Within DFT (PBEsol), a (110)-oriented surface of Sc-Ni-Ag compound Sc$_2$NiAg (#123) (6.7 Å thick film) is found to have a surface energy of 1.32 J/m².